Computed values

| compound | symmetry | case | functional | remark | minimum Mo–Mo nearest-neighbor distance [Å] | smallest separation between any molybdenum atom and its nearest silicon neighbour [Å] | minimum Si–Si nearest-neighbor distance [Å] |
|---|---|---|---|---|---|---|---|
| MoSi2 | No. 139 | random distribution of silicon vacancies, c = 12.2/100 per lattice site, or 18% relative to Si sites only | GGA-PBEsol | the lattice partly rebuilt itself on relaxing; a cell changed shape, which a film might not allow; not fully relaxed | 2.51 | 2.36 | 2.30 |